HSE06 gives ZrGe (zirconium monogermanide) [Cmcm, no. 63] ((001)-plane biaxial strain: -1.5%) a density of electronic states g(E) within roughly 0.2 eV on either side of the Fermi level of 0.280 states/eV per atom, an average band velocity magnitude at E_F of 4.348 10⁵ m/s, a total energy per atom referenced to zero strain of 6.681 meV/atom and a mean in-plane stress (negative in compression) of -3.863 GPa. r2SCAN predicts that Ti2Ge [I4/mmm, no. 139] has a basal-plane ρλ of 31.77 10⁻¹⁶ Ω m² and a c-axis resistivity–mean free path product of 15.55 10⁻¹⁶ Ω m². PBEsol gives Ba4PoTe3 [Pm-3m] (+0.8% biaxial strain in the (001) plane) a minimum optical phonon frequency ω_min at the Γ point (imaginary modes negative) of 35.98 cm^-1, a mean electronic dielectric constant ε_∞ of 6.399 and a static refractive index n(0) averaged over directions of 2.530. r2SCAN gives Sc2Si2S7 [C2/m, no. 12] an avg. 1NN shell distance (S site) of 2.115 Å. PBEsol+D3 gives Ca2CuGa [Fm-3m, no. 225] a calculated electronic band gap of 0.00 eV. HSE06 predicts that Zr2CuAs4 [P-4m2, no. 115] ((001)-plane biaxial strain: +1.5%) has a density of electronic states g(E) within roughly 0.2 eV on either side of the Fermi level of 0.169 states/eV per atom, a total energy per atom referenced to zero strain of 5.124 meV/atom and a mean in-plane stress (negative in compression) of 2.891 GPa. HSE06 gives ordered AlAs0.75Sb0.25 [Pmm2, no. 25] ((001)-plane biaxial strain: +0.5%) a calculated electronic band gap of 1.48 eV. r2SCAN gives NaLi3Be2TeS3 [Cm, no. 8] a directionally averaged hole effective mass (harmonic mean) of 0.782 m_e and a largest normal-mode wavenumber at the simulation cell's Brillouin-zone center of 602.8 cm^-1. OFR2 gives AlGeS2 [R-3m, no. 166] (at the lattice parameters of AlSnS2) (remark: doubtful: the average over energy may be far from the value at the Fermi level itself, and can even change the other way) a density of electronic states g(E) within roughly 0.2 eV on either side of the Fermi level of 0.374 states/eV per atom. PBEsol gives Sc4Al2CN [P-3m1, no. 164] a minimum optical phonon frequency ω_min at the Γ point (imaginary modes negative) of 72.86 cm^-1, an ab-plane electron-phonon resistivity at 300 K of 36.07 μΩ·cm, a ρ_ph(300 K) along c of 1009 μΩ·cm, a total EPC strength λ of 0.630 and an average distance an electron travels between collisions at 300 K of 3.190 nm. BEEF-vdW predicts that Bi2As2STe5 [R3m, no. 160] has a heat of formation of -0.11 eV per atom. r2SCAN predicts that KNaLi2Be4P4 [C2/m] has a heat of formation of -0.59 eV per atom. r2SCAN+rVV10 gives SnGe3SeTe3 [Pm, no. 6] ((001)-plane biaxial strain: -0.5%) a lattice constant a of 4.711 Å, a b of 4.090 Å, a unit-cell edge length c of 11.65 Å, a crystal density of 5.906 g/cm³, an average nearest-neighbor distance of 2.698 Å and a shortest bond length from Ge to its first coordination sphere of 2.517 Å. HSE06 gives HfMoS3Te [P3m1] a density of electronic states g(E) within roughly 0.2 eV on either side of the Fermi level of 0.226 states/eV per atom. AM05 predicts that NbTi2InB [P4/mmm, no. 123] has a V/N of 16.1 Å³ per atom. r2SCAN+D3(BJ) gives Mg4Bi2AsPO12 [Amm2] (remark: doubtful: it includes the strain energy of another functional's geometry) a heat of formation of -2.32 eV per atom. HSE06+D3(BJ) gives BaBi2O4 [C2/m] (-1.2% biaxial strain in the (100) plane) a calculated electronic band gap of 3.71 eV. HSE06 gives LaCuSn [F-43m, no. 216] (remark: doubtful: it includes the strain energy of another functional's geometry) a heat of formation of -0.71 eV per atom. r2SCAN gives In3AlAs3Sb [Pmm2, no. 25] (at 0.5 GPa) a V/N of 28.2 Å³ per atom. r2SCAN+D3(BJ) predicts that ordered GaAs0.75P0.25 [P-43m, no. 215] has a V/N of 22.0 Å³ per atom. r2SCAN predicts that Nb3Mo3CuAl [Pmm2, no. 25] has a density of electronic states g(E) within roughly 0.2 eV on either side of the Fermi level of 1.075 states/eV per atom. r2SCAN gives CrMoPd8 [P4/m] (remark: not the ground state; without LO-TO splitting) a top zone-centre optical mode of 215 cm^-1. optB88-vdW gives SnZnSe2 [P63mc] (remark: without LO-TO splitting) a top zone-centre optical mode of 234 cm^-1. LDA predicts that Zr2MoRu [Fm-3m] has a density of electronic states g(E) within roughly 0.2 eV on either side of the Fermi level of 1.031 states/eV per atom and an average band velocity magnitude at E_F of 4.656 10⁵ m/s.